Simulation summary

We ran HSE on Pt at an interstitial site (Pt_i) in melt-quenched amorphous Zr0.3333O0.6667 (remark: this method missed its lab check; a learned potential made the glass; often inside a band) and found that its standard deviation over sites of the vertical charge transition level above the VBM, charge +3 to +4 is 0.19 eV and its standard deviation over sites of the vertical charge transition level above the VBM, charge +2 to +3 is 0.22 eV.
When a Cl dopant on an O site (Cl_O) in melt-quenched amorphous W0.25O0.75 is calculated with HSE (remark: this method missed its lab check; a learned potential made the glass), the standard deviation over sites of the vertical charge transition level above the VBM, charge 0 to +1 is 0.07 eV.
We ran HSE on a P dopant on an Al site (P_Al) in melt-quenched amorphous Al0.25Hf0.125O0.625 (remark: this method missed its lab check; a learned potential made the glass) and found that its standard deviation over sites of the vertical charge transition level above the VBM, charge +1 to +2 is 0.44 eV, its standard deviation over sites of the vertical charge transition level above the VBM, charge +1 to 0 is 0.38 eV, its standard deviation over sites of the vertical charge transition level above the VBM, charge 0 to +1 is 0.36 eV and its standard deviation over sites of the vertical charge transition level above the VBM, charge -1 to 0 is 0.33 eV.
We ran HSE on holes trapped by the film itself in amorphous HfO2 (remark: this method missed its lab check; a learned potential made the glass; only 2 of 6 sites gave a value) and found that its standard deviation over sites of the vertical charge transition level above the VBM, charge +2 to +1 is 0.18 eV.
We ran HSE on an Ag dopant on a Si site (Ag_Si) in melt-quenched amorphous Si–N (42.9 at.% Si and 57.1 at.% N) (remark: this method missed its lab check in oxides; a learned potential made the glass) and found that its standard deviation over sites of the vertical charge transition level above the VBM, charge 0 to -1 is 0.49 eV, its standard deviation over sites of the vertical charge transition level above the VBM, charge -1 to -2 is 0.16 eV, its standard deviation over sites of the vertical charge transition level above the VBM, charge -2 to -3 is 0.37 eV and its standard deviation over sites of the vertical charge transition level above the VBM, charge -3 to -2 is 0.20 eV.
We ran HSE on an As dopant on a Si site (As_Si) in melt-quenched amorphous Si0.3333O0.6667 (remark: this method missed its lab check; a learned potential made the glass; HSE06 spreads holes too much in silica) and found that its standard deviation over sites of the vertical charge transition level above the VBM, charge +1 to 0 is 0.22 eV, its standard deviation over sites of the vertical charge transition level above the VBM, charge 0 to +1 is 0.18 eV, its standard deviation over sites of the vertical charge transition level above the VBM, charge 0 to -1 is 0.21 eV and its standard deviation over sites of the vertical charge transition level above the VBM, charge -1 to 0 is 0.56 eV.
When Si on O's site in amorphous Y2O3 is calculated with HSE (remark: this method missed its lab check; a learned potential made the glass; only 2 of 6 sites gave a value), the standard deviation over sites of the vertical charge transition level above the VBM, charge +2 to +1 is 0.54 eV.
We ran HSE on interstitial Zn in amorphous Ta2O5 (remark: this method missed its lab check; a learned potential made the glass; only 3 of 6 sites gave a value) and found that its standard deviation over sites of the vertical charge transition level above the VBM, charge +1 to +2 is 0.38 eV.
We ran HSE on Re on Si's site in amorphous Si2N2O (remark: this method missed its lab check in oxides; a learned potential made the glass) and found that its standard deviation over sites of the vertical charge transition level above the VBM, charge +1 to 0 is 0.52 eV, its standard deviation over sites of the vertical charge transition level above the VBM, charge 0 to +1 is 0.39 eV, its standard deviation over sites of the vertical charge transition level above the VBM, charge 0 to -1 is 0.42 eV and its standard deviation over sites of the vertical charge transition level above the VBM, charge -1 to 0 is 0.91 eV.
We ran HSE on a S dopant on an O site (S_O) in melt-quenched amorphous La0.1818Hf0.1818O0.6364 (remark: this method missed its lab check; a learned potential made the glass; only 2 of 6 sites gave a value) and found that its standard deviation over sites of the vertical charge transition level above the VBM, charge +2 to +1 is 0.18 eV.
When a Re dopant on a Hf site (Re_Hf) in melt-quenched amorphous Hf0.1667Si0.1667O0.6667 is calculated with HSE (remark: this method missed its lab check; a learned potential made the glass), the standard deviation over sites of the vertical charge transition level above the VBM, charge +3 to +2 is 0.64 eV, the standard deviation over sites of the vertical charge transition level above the VBM, charge +2 to +1 is 0.61 eV, the standard deviation over sites of the vertical charge transition level above the VBM, charge +1 to +2 is 0.41 eV, the standard deviation over sites of the vertical charge transition level above the VBM, charge +1 to 0 is 0.66 eV, the standard deviation over sites of the vertical charge transition level above the VBM, charge 0 to +1 is 0.59 eV and the standard deviation over sites of the vertical charge transition level above the VBM, charge 0 to -1 is 0.32 eV.
We ran HSE on a C dopant on an Al site (C_Al) in melt-quenched amorphous Al0.4286N0.1429O0.4286 (remark: this method missed its lab check in oxides; a learned potential made the glass) and found that its standard deviation over sites of the vertical charge transition level above the VBM, charge 0 to +1 is 1.10 eV and its standard deviation over sites of the vertical charge transition level above the VBM, charge 0 to -1 is 1.11 eV.
When a vacancy on the O site (V_O) in melt-quenched amorphous Zr0.1667Si0.1667O0.6667 is calculated with HSE (remark: this method missed its lab check; a learned potential made the glass; only 3 of 6 sites gave a value), the standard deviation over sites of the vertical charge transition level above the VBM, charge +2 to +1 is 0.17 eV, the standard deviation over sites of the vertical charge transition level above the VBM, charge +1 to 0 is 0.22 eV and the standard deviation over sites of the vertical charge transition level above the VBM, charge -2 to -1 is 0.35 eV.
When a Nb dopant on a Zr site (Nb_Zr) in melt-quenched amorphous Zr0.1818Al0.1818O0.6364 is calculated with HSE (remark: this method missed its lab check; a learned potential made the glass), the standard deviation over sites of the vertical charge transition level above the VBM, charge +1 to 0 is 0.21 eV, the standard deviation over sites of the vertical charge transition level above the VBM, charge 0 to +1 is 0.25 eV and the standard deviation over sites of the vertical charge transition level above the VBM, charge -1 to 0 is 0.45 eV.
We ran HSE on O on N's site in amorphous Hf2Si2O5N2 (remark: this method missed its lab check in oxides; a learned potential made the glass) and found that its standard deviation over sites of the vertical charge transition level above the VBM, charge -1 to 0 is 1.10 eV.
When a Mg dopant on a Zn site (Mg_Zn) in melt-quenched amorphous In0.1429Ga0.1429Zn0.1429O0.5714 is calculated with HSE (remark: this method missed its lab check; a learned potential made the glass; only 3 of 6 sites gave a value), the standard deviation over sites of the vertical charge transition level above the VBM, charge +1 to 0 is 0.20 eV.